First-principles data

compound  system  theory  shortest Ga–Cl bond length (central atom to ligand) [angstrom]  longest Ga–Cl distance from the central atom to a ligand [angstrom]  d(Ga–N) [angstrom]  Cl–Ga–Cl angle [deg]  Cl-Ga-N bond angle (min.) [deg]  max. bond angle Cl-Ga-N [deg]
gaseous GaCl2(hmds)⁻  doublet, anion of: (bis(trimethylsilyl)amido)dichlorogallium  ωB97X-D3(BJ)  2.268  2.282  1.931  105  106  111